Simulation summary

a-InGaZnO4 (cooling rate 3 K/ps), H that isn't a hydroxyl's at interstitial H (charge 0; with a neutral H atom or a hole on O); HSE06 on r²SCAN geometries (remark: a learned potential made the glass; such forms are almost never the stable ones; most sites ionize in HSE06); isotropic ¹H hyperfine coupling (mean over the 5 sites where it's bonded to 2 Zn) 893 MHz
amorphous oxide with a metal composition of In:Ga:Zn = 5:1:6, H atom (neighbours Zn at 1.74 Å (which has 4 O); nearest O at 2.26 and 2.46 Å) at interstitial H (charge 0; as H on metal; nearest metals Zn at 1.7 Å, In at 2.5 Å, Zn at 3.1 Å, In at 3.1 Å and In at 3.3 Å); HSE06 on r²SCAN geometries (remark: a learned potential made the glass; the structure isn't a minimum in HSE06; this form is never the stable one in HSE06); Fermi contact term of the ¹H hyperfine interaction 875 MHz; principal ¹H hyperfine coupling constant of least magnitude 872 MHz; ¹H hyperfine interaction along the principal axis of second-strongest coupling 875 MHz; ¹H hyperfine coupling tensor principal component (largest in magnitude) 879 MHz
amorphous oxide with a metal composition of In:Ga:Zn = 1:3:2, H atom (neighbours Zn at 1.60 Å (which has 3 O), Ga at 1.95 Å (4 O); nearest O at 2.46 and 2.52 Å) at an O vacancy holding one H (charge 0; as H on metal; the missing O was bonded to 2 Ga and 1 Zn; nearest metals Ga at 1.9 Å, Zn at 1.9 Å, Ga at 2.5 Å, Ga at 3.2 Å and In at 3.4 Å); LAK on r²SCAN geometries (remark: not checked against measurements; a learned potential made the glass; this form is never the stable one in HSE06); Fermi contact term of the ¹H hyperfine interaction 9 MHz; principal ¹H hyperfine coupling constant of least magnitude 7.7 MHz; ¹H hyperfine interaction along the principal axis of second-strongest coupling 8.2 MHz; ¹H hyperfine coupling tensor principal component (largest in magnitude) 10.9 MHz